Calculated properties

| compound | symmetry | theory | energy of formation [eV per atom] |
|---|---|---|---|
| Li3PtGe3 | P-4m2 | GGA-PBEsol | -0.43 |
| MgTaRu2 | Fm-3m | r2SCAN+rVV10 | -0.38 |
| HfTaMn3Co5Sb5 | Imm2 | r²SCAN | -0.28 |
| YSc2Al9 | Cmmm | r²SCAN | -0.46 |
| Ba2NiTeO6 | P-3m1 | r2SCAN+U | -2.21 |
| MgSnP2 | P-4m2 | r²SCAN | -0.40 |
| LiCu5Ta2Te8 | P-4m2 | r2SCANh | -0.41 |
| Cs5NiO4 | P2_1/c | r2SCAN+U | -1.24 |
| MgGa(CN2)2(OH) | P1 | r2SCANh | -0.62 |
| Sc4MgB4ON2 | P3m1 | r²SCAN | -1.62 |
| CsSbSe4 | P-1 | r2SCAN+rVV10 | -0.53 |
| Zn4As2Br3 | Pa-3 | r²SCAN | -0.63 |